First-principles data

Calculations on Pd3 Pt3 Si1 Y2 (P1) with r2SCAN (remark: doubtful: the cell and its end members may not have kept one structure) yield an energy of mixing from Y2Pt6Si and Y2Pd6Si in the R-3m structure of -19.66 meV/atom.